Computed values

substrate-free graphene, one impact of a neutral 50 eV Ar atom, at normal incidence, lateral offsets 0.76 Å and 0.86 Å from two C atoms at the top, surface at 0 K, at F_max on the projectile | r²SCAN molecular dynamics (remark: one trajectory, not a mean) | projectile force F_proj: 34.1 eV/Å | d(projectile–nearest C): 1.43 Å | vertical distance of the projectile below the host's top atom (negative above it): -0.88 Å | kinetic energy (KE) of the impinging particle: 21.06 eV
gaseous Zn(NHMe)2, name: bis(methylamido)zinc | G0W0@ωB97X-D3(BJ)//ωB97X-D3(BJ) (remark: not checked against measurements) | IE of occupied level 14, numbered from the top with degenerate levels merged: 26.4 eV
gaseous Cr(CO)4(OH2), name: aquatetracarbonylchromium | ωB97M-V//ωB97X-D3(BJ) | Cr(3d) character of the hole left by vertical ionisation: 67 % | O(2p) character of the hole left by vertical ionisation: 18 % | C(2p) character of the hole left by vertical ionisation: 12 % | RMS radius of the orbital vacated by vertical ionization: 1.6 Å
OH⁻-mediated Zr–O bond scission in the ZrO2 model cluster Zr(OH)3-OZr(OH)3 in water, hydrolysis in 1 M etchant with 2 extra explicit solvent waters | PBE0-D3(BJ)/SMD//B3LYP-D4 (remark: this method missed its lab check; the metal has fewer neighbors than in many solids, so may react far more easily than its film; the metal may hold too few waters; ωB97M-V's barriers on metals are below measured ones; forms with a further bridge, which can be much lower, were left out) | maximum Gibbs energy rise from the reactants or any minimum to a later transition state at 25 °C: 40.8 kJ mol⁻¹ | log10 of the Eyring rate constant per bond (s⁻¹) at 25 °C and 1 M etchant: 5.6
a-SiO2 with 4.1 OH/nm², reaction O-H* + O-Mn(EtCp)* → (O)2Mn* + EtCpH (later ligand exchange; following O-H* + Mn(EtCp)2 → O-Mn(EtCp)* + EtCpH; the grafted Mn is bonded to one O and one OH of the surface), 1.45 nm² simulation cell | rev-vdW-DF2//r²SCAN+rVV10 (remark: not checked against measurements; one patch of a glass that a learned potential made; the reference surface isn't in its lowest form) | desorption energy of the gaseous product: 1.18 eV
bimolecular gas-phase exchange HfF4 + SiH(CH3)3 → HfHF3 + SiF(CH3)3 | ωB97X-D3(BJ) | reacting Hf-F bond length in reactant 1: 1.90 Å | Hf-F Mayer BO (reacting bond, reactant 1): 0.98 | Hirshfeld charge q_Hf in reactant 1: 1.07 e | separation between the Si and H atoms of the second reactant's reacting bond: 1.49 Å | second-reactant Mayer bond order for the Si–H bond that undergoes reaction: 0.94 | charge on the silicon centre in the second reactant by Hirshfeld partitioning: 0.36 e
Ru grain-boundary diffusion in the Σ = 11 (113)[1-10] symmetric tilt GB of FCC Ir | r²SCAN (remark: this method missed its lab check) | diffusion activation energy along [1-10], including any defect formation: 2.72 eV | diffusion activation energy along [33-2], including any defect formation: 4.00 eV
polar o-Hf0.5Zr0.5O2 with 6.25% of the cations replaced by Ce, polar-phase (001) in-plane lattice, ε_∥ = +3%, this phase in its lowest-energy epitaxial orientation, single quasirandom Hf15Zr15Ce2O64 supercell | LDA (remark: not checked against measurements) | minimum pseudocubic lattice parameter: 4.919 Å | intermediate pseudocubic lattice parameter: 5.175 Å | max(a_pc, b_pc, c_pc): 5.371 Å